Calculated properties

Ti3SiO (Cmcm), substitutional Br impurity at the O site, 1 out of 6 by SevenNet-0 (machine-learned potential) => substitution energy 4.79 eV
Pd2In3 (P-3m1), substitutional Y impurity at the In site (11-fold site), 1 out of 18 by r²SCAN+SOC (remark: doubtful: it includes the strain energy of another functional's geometry) => substitution energy -0.61 eV
Cd2Hg2S3Se (Pm), P substituting for Se, 1 in 4 by vdW-DF2 => substitution energy 1.42 eV
TiIrGe (P63/mmc), substitutional Zr impurity at the Ti site, 1 out of 12 by r2SCAN meta-GGA => substitution energy -0.08 eV
NpH3 (P-3m1), substitutional Y impurity at the Np site, 1 out of 12 by PET-OMat-S (machine-learned potential) => substitution energy -1.59 eV
Sr3Sn2O7 (Cmcm), H substituting for O (site 1 of 4), 1 in 28 by PBEsol+D3(BJ) (remark: doubtful: it includes the strain energy of another functional's geometry) => substitution energy 4.29 eV
B1 ZrN, substitutional Y impurity at the Zr site, 1 out of 16 by DFT (PBEsol) (remark: doubtful) => substitution energy 0.15 eV
FrLiHgSe2 (I-4m2), substitutional Cl impurity at the Se site, 1 out of 10 by r2SCAN meta-GGA => substitution energy -0.18 eV